Calculated properties

Compound, Method, Remark, Standard deviation of the (+1/-1) charge transition level over sites [eV]
one F atom replacing one O atom in a-InGaZnO₄ at a reduced density of 5.53 g/cm³, HISS, "a learned potential made the glass; not checked against measurements; some of its traps are shallow in r2SCAN, and may ionise in a larger cell", 0.29